Ta5Ru (C2/m); PBEsol; computed E_gap 0.00 eV
MnNbCo4 (F-43m, No. 216), superlattice with 1/1 periodicity; SCAN; computed E_gap 0.00 eV
ZrSnO4 (Cmmm), 1 + 1 superlattice; r2SCAN0; computed E_gap 5.13 eV
Cr6CoRh (Pm-3), 1 + 1 superlattice; revTPSS; computed E_gap 0.00 eV
SrLaAu4Sn4 (P4mm, No. 99), superlattice with 1/1 periodicity; OFR2; computed E_gap 0.00 eV
cubic indium nitride; TASK; computed E_gap 0.25 eV; vs experiment: band gap 0.61 eV (zincblende, direct)
Cs2BiSbS4 (R3m), 2 + 2 superlattice; HSE06; computed E_gap 1.11 eV
ordered Hf0.5Zr0.5Nb2N (P4mm, No. 99), superlattice with 1/1 periodicity; HSE06; computed E_gap 0.00 eV
NaLiPbGeBr3Cl3 (R3, No. 146), superlattice with 2/2 periodicity; r²SCAN; computed E_gap 3.53 eV
ordered Mg0.5Zn0.25Cd0.25S0.25Se0.75 (Cm, No. 8), superlattice with 1/1 periodicity; HSE06; computed E_gap 2.58 eV
Sc3InSe6 (R3, No. 146); MGGAC; computed E_gap 1.69 eV
VPdAu (Pmmm, No. 47), superlattice with 1/1 periodicity; HSE06; computed E_gap 0.00 eV
Ti4SnSb (P-3m1), 2 + 2 superlattice; r²SCAN; computed E_gap 0.00 eV
ordered Mg0.5Zn0.5S (P3m1, No. 156), superlattice with 3/3 periodicity; BLYP+U; computed E_gap 2.26 eV
Ni2AlB2 (Cmmm, No. 65); SCAN; computed E_gap 0.00 eV
BaCuSeF (P4/nmm, No. 129); r²SCAN; computed E_gap 1.71 eV; vs experiment: band gap 3.0 eV (P4/nmm, 298 K, bulk, undoped)
ordered AgSbTe0.5Se0.5 (P2_1/c, No. 14), superlattice with 2/2 periodicity; HSE06; computed E_gap 0.46 eV
Mg4ZnHgAs4 (P3m1), 2 + 2 superlattice; HSE06; computed E_gap 0.56 eV
B2AsP (P-4m2, No. 115), superlattice with 4/4 periodicity; GFN1-xTB (tight binding); computed E_gap 1.39 eV
Hf2Zr2RuRh3 (Amm2, No. 38), superlattice with 1/1 periodicity; r2SCAN+D3(BJ); computed E_gap 0.00 eV
ordered Cs0.5Na0.5ZnP (P4mm, No. 99); rSCAN; computed E_gap 0.87 eV
SrMg3Ag2 (P6/mmm, No. 191); LAK; computed E_gap 0.00 eV
ordered Ga0.5In0.5P0.25As0.75 (Pmm2, No. 25); r2SCANh; computed E_gap 0.94 eV
InGaBiAs (P-4m2), 2 + 2 superlattice; MN12-SX; computed E_gap 0.00 eV